Calculated properties

Task: estimate the harmonic transition-state theory on rev-vdW-DF2 result for hfac ligand transfer from SiH₂OC(CF₃)(CHC(CF₃)(O))* to the Rh(211) surface to give SiH₂* (hfac: hexafluoroacetylacetonate) (remark: this method missed its lab check on barriers; further bonds break past the saddle).
Answer: log10 of the rate constant of the forward reaction in s⁻¹ at 200 °C 11.5, log10 of the rate constant of the forward reaction in s⁻¹ at 300 °C 11.7, log10 of the rate constant of the forward reaction in s⁻¹ at 400 °C 11.8 and log10 of the reverse rate constant in s⁻¹ at 300 °C, per site at unit coverages 8.0

Task: estimate the harmonic transition-state theory on rev-vdW-DF2 result for the reaction Ru(acac)* + O* → Ru* + CH3C(O)2CHC(CH3)O* on Ru(0001) (acac: acetylacetonate) (remark: this method missed its lab check on barriers; the saddle is only one stage's, and another may be higher; DFT didn't follow the whole path).
Answer: log10 of the forward reaction rate per site in s⁻¹ at unit coverages and 200 °C -6.1, log10 of the forward reaction rate per site in s⁻¹ at unit coverages and 300 °C -3.1, log10 of the forward reaction rate per site in s⁻¹ at unit coverages and 400 °C -1.0 and log10 of the reverse rate constant in s⁻¹ at 300 °C, per site at unit coverages 7.0

Q: What does harmonic transition-state theory on r2SCAN+rVV10//rev-vdW-DF2 give for the reaction cyclo[C(CH2CH3)(SiCl2)CHCHCHCH]* → (EtCp)* + SiCl2* on Ru/Si-terminated CsCl-type RuSi(110) (remark: the same calculation in rev-vdW-DF2 missed its lab check on barriers)?
A: The log10 of the rate constant of the forward reaction in s⁻¹ at 200 °C is 1.2, the log10 of the rate constant of the forward reaction in s⁻¹ at 300 °C is 3.5, the log10 of the rate constant of the forward reaction in s⁻¹ at 400 °C is 5.1 and the log10 of the reverse rate constant in s⁻¹ at 300 °C, per site at unit coverages is 2.6.

Task: estimate the harmonic transition-state theory on r2SCAN+rVV10//rev-vdW-DF2 result for surface decomposition of AlH(CH₃)Cl* to Al(CH₃)Cl* + H* on the Al termination of Al₃Ti(110) (remark: the same calculation in rev-vdW-DF2 missed its lab check on barriers).
Answer: log10 of the rate constant of the forward reaction in s⁻¹ at 200 °C 9.7, log10 of the rate constant of the forward reaction in s⁻¹ at 300 °C 10.5, log10 of the rate constant of the forward reaction in s⁻¹ at 400 °C 11.0, log10 of the reverse rate constant in s⁻¹ at 300 °C, per site at unit coverages 10.2 and log10 of the probability of reaction per surface impingement from the gas at 300 °C 0.0